Compound & System & Theory & Remark & Total ionisation cross section σ_ion for 12 eV electrons [Å²] & Total ionisation cross section σ_ion for 15 eV electrons [Å²] & Total ionisation cross section σ_ion for 20 eV electrons [Å²] & Total ionisation cross section σ_ion for 30 eV electrons [Å²] & Total ionisation cross section σ_ion for 50 eV electrons [Å²] & Total ionisation cross section σ_ion for 70 eV electrons [Å²] \\
\hline
gaseous GeF3(NH2) & name: aminotrifluorogermane & binary-encounter-Bethe (BEB) theory on G0W0 levels//ωB97X-D3(BJ) & not checked against measurements & 0.00511 & 0.219 & 1.46 & 4.14 & 6.94 & 8.03 \\
gaseous SnCl4(SMe2) & name: tetrachloro(dimethyl sulfide)tin & binary-encounter-Bethe (BEB) theory on G0W0 levels//ωB97X-D3(BJ) & not checked against measurements & 0.500 & 4.02 & 10.7 & 19.6 & 26.3 & 27.2 \\